Calculated properties

orthorhombic PtIrO4 [No. 65] / r2SCAN / enthalpy of formation: -0.8 eV/atom